DFT results

[HSE06 with spin–orbit coupling] InAl3N4 (Cm), holes: S at carrier concentration 1e+18 cm⁻³ and T = 900 K = 760 μV K⁻¹, S at carrier concentration 1e+19 cm⁻³ and T = 900 K = 562 μV K⁻¹, S at carrier concentration 1e+20 cm⁻³ and T = 900 K = 364 μV K⁻¹, S at carrier concentration 1e+21 cm⁻³ and T = 900 K = 178 μV K⁻¹
[r²SCAN with spin–orbit coupling] orthorhombic PtSiSb (Pbca, no. 61), p-type carriers (remark: The undoped crystal's own electrons and holes change the coefficient by 10 μV/K or more up to 10¹⁸ per cm³ at 300 K, up to 10¹⁹ at 600 K and up to 10²⁰ at 900 K, and the second set's often at heavier doping and lower temperature too. Those values hang on the gap, and on giving electrons and holes the same relaxation time. HSE06 gives these bands a gap of 0.40 eV): S at carrier concentration 1e+18 cm⁻³ and T = 900 K = 114 μV K⁻¹, S at carrier concentration 1e+19 cm⁻³ and T = 900 K = 139 μV K⁻¹, S at carrier concentration 1e+20 cm⁻³ and T = 900 K = 232 μV K⁻¹, S at carrier concentration 1e+21 cm⁻³ and T = 900 K = 114 μV K⁻¹